Calculated properties

Q: What does the study of doping limits (r²SCAN, against HSE06's band edges) give for Au2SiO3 (P41, tetragonal)?
A: The p-type doping limit above the valence-band top is -0.21 eV and the n-type doping limit below the conduction-band bottom is 1.83 eV.

Q: What does the study of doping limits (r²SCAN+rVV10, against HSE06's band edges) give for Ca4TeS3 (C2/m, monoclinic)?
A: The p-type doping limit above the valence-band top is -0.57 eV, the n-type doping limit below the conduction-band bottom is -1.19 eV and the higher doping limit is -0.57 eV.

Q: What does the study of doping limits (r²SCAN, against HSE06's band edges) give for TlLu3V4O16 (P-4m2, tetragonal)?
A: The p-type doping limit above the valence-band top is 0.97 eV and the n-type doping limit below the conduction-band bottom is 0.40 eV.

Q: What does the study of doping limits (r²SCAN, against HSE06's band edges) give for LiZn2GaO4 (Pmn21, orthorhombic)?
A: The p-type doping limit above the valence-band top is 1.44 eV and the n-type doping limit below the conduction-band bottom is -0.33 eV.

Q: What does the study of doping limits (r²SCAN, against HSE06's band edges) give for MgZnO2 (I41/amd)?
A: The p-type doping limit above the valence-band top is 0.02 eV and the n-type doping limit below the conduction-band bottom is 0.48 eV.

Q: What does the study of doping limits (r²SCAN, against HSE06's band edges) give for Sr4As2S (I-42d, tetragonal)?
A: The p-type doping limit above the valence-band top is 0.26 eV and the n-type doping limit below the conduction-band bottom is 1.05 eV.

Task: estimate the the study of doping limits (r²SCAN, against HSE06's band edges) result for Cd2TaN3 (Cmc21, orthorhombic).
Answer: p-type doping limit above the valence-band top 1.32 eV, n-type doping limit below the conduction-band bottom -0.77 eV and lower doping limit -0.77 eV

Q: What does the study of doping limits (r²SCAN+rVV10, against HSE06's band edges) give for Cd2Al6Te11 (P1, triclinic)?
A: The p-type doping limit above the valence-band top is 0.63 eV, the n-type doping limit below the conduction-band bottom is 0.85 eV and the lower doping limit is 0.63 eV.